First-principles data

Formula	Space group	Method	Result
B1 TaC	-	DFT-PBEsol	frequency of the highest optical mode at Γ in the computed cell 626.1 cm-1
rock-salt BaSe	Fm-3m	DFT-PBE	frequency of the highest optical mode at Γ in the computed cell 110.8 cm-1; Poisson's ratio (Voigt–Reuss–Hill average) 0.254; longitudinal sound velocity v_l (polycrystalline) 3.630 km/s; polycrystalline transverse sound velocity 2.086 km/s; θ_D^el 207.2 K